According to rev-vdW-DF2, PoTeCl2 [C2/m] (remark: doubtful: it includes the strain energy of another functional's geometry) has a mixing enthalpy with respect to C2/m PoCl and C2/m TeCl of -3.492 meV/atom.